Simulation summary

## hexagonal UPt₃
rVV10 results
total magnetic moment per atom: 0.42 μB per atom

## CsCl-type USb
DFT-r2SCAN results
total magnetic moment per atom: 1.51 μB per atom

## CrTiHfN3 (P3m1)
DFT-HSE06 results
remark: not the ground state
total magnetic moment per atom: 0.34 μB per atom

## tetragonal Ti₂NiZn₅(100) surface (No. 139), t_film = 9.6 Å
DFT (LDA) results
total magnetic moment per atom: 0.00 μB per atom

## CrRu2Sn (Fm-3m)
DFT-PBEsol results
remark: not the ground state
total magnetic moment per atom: 0.52 μB per atom

## orthorhombic PuZnGa (No. 74)
DFT-PBEsol results
total magnetic moment per atom: 1.77 μB per atom

## tetragonal FeCoNi₃(110) surface (No. 107), t_film = 6.9 Å
DFT-HSE06 results
remark: doubtful: the cells may be in different spin or electronic states, so their differences needn't come from the stated change
total magnetic moment per atom: 1.53 μB per atom

## tetragonal GdPtSi(110) surface (No. 109), t_film = 5.8 Å
HISS results
total magnetic moment per atom: 2.47 μB per atom

## tetragonal Rh₃CoGa₄ (No. 123)
DFT-r2SCAN results
total magnetic moment per atom: 0.13 μB per atom

## Fe3Ir8 (C2/m), (100) surface, 12.2 Å film
HISS results
total magnetic moment per atom: 1.17 μB per atom

## cubic ErAg₂In(110) surface (No. 225), t_film = 4.9 Å
r2SCAN+SOC results
total magnetic moment per atom: 0.67 μB per atom

## tetragonal Sr₂Ag₂NiO₂Se₂ (No. 139)
DFT-r2SCAN results
total magnetic moment per atom: 0.19 μB per atom